First-principles data

LAK on r2SCAN geometries run on amorphous multicomponent oxide with In, Ga and Zn cations in a mole ratio of 3:1:1, O atom (bonded to 2 In and 2 Zn; 3.60 Å from the defect) at interstitial H (charge -1; as a hydroxyl; nearest metals Zn at 2.4 Å, In at 2.6 Å, Ga at 2.6 Å, In at 2.7 Å and In at 2.9 Å) (remark: such values missed their lab check; a learned potential made the glass; metals trap two of the electrons, and in HSE06 such forms are almost never as stable as charge +1; includes a lasting rearrangement of the glass) finished: nuclear quadrupole coupling constant C_Q of ¹⁷O = 2.23 MHz
r²SCAN run on Mo3Al in Pm-3n, Y impurity, chemical-potential range limited by precipitation of the pure elements or by vacancies forming spontaneously, without other compounds as competing phases (remark: this method missed its lab check) finished: Q (V_Mo mechanism, equilibrium, Mo-rich, from the most stable site) = 6.31 eV, activation energy for Mo-vacancy-mediated diffusion at equilibrium under Al-rich conditions, referenced to the most stable site = 5.97 eV
HSE06 ΔSCF on r2SCAN+rVV10 geometries run on Si0.5Ge0.5(100) passivated with OH on the Si end and H on the Ge end of every dimer, switching sides from one dimer to the next in the row, C atom (in C2H6Al; bonded to 3 H and Al; one of 2 alike) of reacted AlMe3 (split into C2H7AlO (with OH from the slab, with no bond to the surface) and CH3 (on Si)), 0.82 nm⁻² coverage (remark: not checked against measurements; one random arrangement of the alloy; other products may be lower) finished: C 1s binding energy shift relative to C bonded to 3 H and Al in gas-phase trimethylaluminum = -1.28 eV
ωB97M-V//ωB97X-D3(BJ) run on the gas-phase protolysis B(CH3)(OCH3)2 + CH3OH → B(OCH3)3 + CH4 finished: Eckart tunnelling factor κ at 100 °C for the highest TS = 5.7, Eckart tunnelling factor κ at 200 °C for the highest TS = 2.6, Eckart tunnelling factor κ at 300 °C for the highest TS = 1.8, Eckart tunnelling factor κ at 400 °C for the highest TS = 1.5
optB88-vdW//rev-vdW-DF2 run on HCOOH* → COOH* + H* on Ru(10-15) precovered with 8.9 O/nm², surface cell area 1.35 nm² (remark: the same calculation in rev-vdW-DF2 missed its lab check on clean surfaces' barriers; the layer rearranges into a higher form than its reference, and a lower one may exist; the search may have missed a lower arrangement of the layer) finished: E_TS − E_IS, with the adsorbed reactant as initial state = 1.06 eV, reverse activation energy relative to the separately adsorbed products = 0.63 eV
r2SCAN+rVV10 run on TaC(110)/FE-Hf0.5Zr0.5O2(001) (Pca2_1)/TaC(110) junction at zero bias (short circuit), cation-ordered monodomain film of 8 cation layers, rocksalt TaC electrodes strained to the film lattice, sharp interfaces, P relative to cubic fluorite (remark: not checked against measurements) finished: P_z(film center)/P_z(bulk) = 77 %
r²SCAN run on O_i near SiO2/4H-SiC on the polar (0001) and (0001̄) faces (model 3), 4.6 Å from interface 1 into the 4H-SiC, Si-face (0001) 4H-SiC in contact with SiO2, 1×C + 1×Si bonds for Q = 0, 3×Si bonds for Q = -2 (remark: one site in one model; the same calculation in HSE06 missed its lab check) finished: disproportionation energy U_eff for 2 D^q → D^(q+1) + D^(q−1), q = -1 = -1.25 eV
DD-PBE0 on HSE06 geometries run on AlN, substitutional tantalum impurity at the aluminum site (Ta_Al), charge -1, spin 3/2, about Cs symmetry, nucleus: N with 3 Al at 1.82 to 1.86 Å and 1 Ta at 2.08 Å, 2.08 Å from the atom with the most spin, mean of 2 alike (remark: sensitive to the k-mesh) finished: isotropic part of the nitrogen-14 hyperfine tensor = 2.26 MHz, ¹⁴N anisotropic hyperfine constant b (A∥ = a + 2b) = -0.98 MHz, net spin within the atom's Voronoi cell = 0.145 electrons